Calculated properties

Task: estimate the DFT-LDA result for antifluorite K<sub>2</sub>Te (ε_[001] = +3%, uniaxial).
Answer: calculated energy gap 2.1 eV

Q: What does DFT (PBEsol) give for Sc<sub>2</sub>InAl<sub>2</sub>N<sub>5</sub> (space group I4mm, #107)?
A: The mean atomic volume is 10 Å3/atom.

Task: estimate the r²SCAN+D3(BJ) result for BiSbOS<sub>2</sub> (space group P4/nmm, #129) (under biaxial strain of +3% in the (001) plane).
Answer: (001) out-of-plane strain -2.066 %

Task: estimate the GW (G0W0@r²SCAN) result for Sr<sub>3</sub>Ti<sub>2</sub>SnO<sub>9</sub> (space group P-3m1, #164) (ε_[11-20] = -3.6%, uniaxial).
Answer: calculated smallest direct gap 4.566 eV

Q: What does HSE06 hybrid DFT give for AgCuGa<sub>2</sub>O<sub>4</sub> (space group P-6m2, #187) (under biaxial strain of -3.6% in the (0001) plane)?
A: The mean atomic volume is 11 Å3/atom.

Task: estimate the rVV10 result for ZrPt<sub>2</sub>SSe<sub>5</sub> (space group P3m1, #156) (ε_[0001] = +0.75%, uniaxial).
Answer: lowest Γ-point phonon frequency excluding acoustic modes (imaginary reported as negative) 24.46 cm⁻¹

Task: estimate the HSE06 hybrid DFT result for Pb<sub>4</sub>Se<sub>3</sub>Te (space group Pmmm, #47).
Answer: calculated energy gap 0.6 eV

Q: What does r2SCAN meta-GGA give for K2RbBiF6 (space group R3) (+3% biaxial strain in the (11-20) plane)?
A: The lowest Γ-point phonon frequency excluding acoustic modes (imaginary reported as negative) is 75.66 cm⁻¹, the average ε<sub>∞</sub> is 2.084 and the directionally averaged long-wavelength refractive index is 1.444.

Q: What does r2SCAN meta-GGA give for YRhTe (space group F-43m, #216) (under biaxial strain of -1.6% in the (111) plane)?
A: The strain energy E<sub>s</sub> is 6.758 meV/atom and the average in-plane stress (tensile positive) is -2.929 GPa.

Q: What does vdW-DF2 give for Sr<sub>2</sub>Ru<sub>4</sub>SiGe<sub>3</sub> (space group Amm2, #38)?
A: The mean atomic volume is 21 Å3/atom.

Q: What does rVV10 give for TiZrS<sub>2</sub>Se<sub>2</sub> (space group P-3m1, #164) (6 GPa)?
A: The density of states within about 0.2 eV of the Fermi energy is 0.224 states/eV per atom.

Task: estimate the PET-MAD-S 1.6+D3(BJ) (machine-learned potential) result for ZnCd<sub>2</sub>Te<sub>3</sub> (space group Cmc2<sub>1</sub>, #36).
Answer: mean atomic volume 32 Å3/atom

Q: What does HSE06 hybrid DFT give for RbAlC2O6 (space group R-3)?
A: The mean atomic volume is 12 Å3/atom.

Task: estimate the DFT (PBEsol) result for CuYTe<sub>2</sub> (space group R3m, #160) (with the lattice vectors of CuInTe<sub>2</sub>).
Answer: lowest Γ-point phonon frequency excluding acoustic modes (imaginary reported as negative) 18.09 cm⁻¹

Q: What does r2SCAN meta-GGA give for ZrTaNb<sub>2</sub> (space group Fm-3m, #225)?
A: The bulk elastic modulus is 156 GPa.

Q: What does r²SCAN-L give for HfNb<sub>3</sub>CN<sub>3</sub> (space group P3m1, #156) (with the lattice vectors of HfZr<sub>3</sub>CN<sub>3</sub>)?
A: The density of states within about 0.2 eV of the Fermi energy is 0.381 states/eV per atom.